Simulation summary

PET-OMat-S (machine-learned potential) run on hexagonal Hf2Cr3Ir (space group P6_3/mmc) finished: shear modulus (Hill average) = 63.09 GPa, Young's modulus (Hill average) = 170.7 GPa, elastic constant C11 = 266.0 GPa, elastic constant C12 = 147.2 GPa, elastic constant C13 = 155.4 GPa, elastic constant C33 = 290.9 GPa
PBEsol run on rhombohedral Ba2AuP (space group R3m) finished: shear modulus (Hill average) = 13.75 GPa, Young's modulus (Hill average) = 35.63 GPa, elastic constant C11 = 46.12 GPa, elastic constant C12 = 22.32 GPa, elastic constant C13 = 19.70 GPa
HSE06 run on monoclinic La3YNi4O10 (space group Pm) finished: shear modulus (Hill average) = 60.10 GPa, Young's modulus (Hill average) = 158.1 GPa, energy of mixing from La2Ni2O5 and Y2Ni2O5 in the P42/m structure = 7.325 meV/atom, Poisson's ratio (Hill average) = 0.316, longitudinal speed of sound in a polycrystal = 5.834 km/s, transverse speed of sound in a polycrystal = 3.028 km/s
MACE-MPA-0 (machine-learned potential) run on tetragonal Mg3CdTa2Pd18 (space group I4mm) finished: shear modulus (Hill average) = 58.97 GPa, Young's modulus (Hill average) = 155.3 GPa, highest zone-centre vibration of the computed cell = 242.6 cm⁻¹, energy of mixing from Mg2TaPd9 and Cd2TaPd9 in the P4/mmm structure = 0.688 meV/atom, Poisson's ratio (Hill average) = 0.317, longitudinal speed of sound in a polycrystal = 4.529 km/s